Calculated properties

When filled skutterudite CeOs₄P₁₂ is calculated with PBE, the calculated energy gap between occupied and unoccupied states is 0.000 eV. We ran GFN1-xTB (tight binding) on a neutral Ge vacancy (site 6 of 6) in Ge3Si in P-1 (32-atom cell) and found that its calculated energy gap between occupied and unoccupied states is 0.000 eV. When Al₃C₃Sc in P6₃/mmc, No. 194 is calculated with PBE, the calculated energy gap between occupied and unoccupied states is 0.015 eV. When neutral selenium on the molybdenum site (SeMo) in MoSe₂Te₂W in P3m1, No. 156 (24-atom cell) is calculated with r²SCAN (remark: doubtful: the moment doesn't fit the electron count, so bands are partly filled on this k-mesh), the calculated energy gap between occupied and unoccupied states is 0.000 eV. We ran PBE+D3(BJ) on phosphorus substituting for tellurium (PTe) (next to 2 Bi and 1 Sb) in BiSbSeTe₂ in Pm, No. 6 (25% P) and found that its calculated energy gap between occupied and unoccupied states is 0.000 eV. We ran PBE on I substituting for S in InAlS3 in R-3 (1 in 18) and found that its calculated energy gap between occupied and unoccupied states is 0.000 eV. We ran r2SCAN0 on a neutral vacant germanium site (VGe) (site 1 of 4) in Ge₄Si in C2/m, No. 12 (30-atom cell) (remark: doubtful: the step to a band edge, which was taken from another method's bands, may not hold here) and found that its calculated energy gap between occupied and unoccupied states is 0.000 eV. When sulfur substituting for selenium (SSe) (2-fold site) in Ba₃H₆N₂Se₁₂Sr in P6̄, No. 174 (1 in 12) is calculated with HSE06@PBE, the calculated energy gap between occupied and unoccupied states is 0.755 eV. When bismuth substituting for tellurium (BiTe) (site 2 of 5) in Mg₆SeTe₅ in P3m1, No. 156 (20% Bi) is calculated with PBE+D3(BJ), the calculated energy gap between occupied and unoccupied states is 0.000 eV. When nitrogen substituting for oxygen (NO) (next to 2 Sn and 1 Zn) in O₃SnZn in C2/m, No. 12 (16.7% N) is calculated with HSE06@PBE, the calculated energy gap between occupied and unoccupied states is 1.419 eV, the total spin moment per cell is 1 μB and the largest atomic spin magnetic moment is 0.280 μB. When a neutral vacant sulfur site (VS) in OSSn in P2₁3, No. 198 (24-atom cell) is calculated with revPBE+D3(BJ), the calculated energy gap between occupied and unoccupied states is 0.186 eV. When a neutral vacant germanium site (VGe) in scheelite-type GeO₄Zr (24-atom cell) is calculated with PBE, the calculated energy gap between occupied and unoccupied states is 0.363 eV.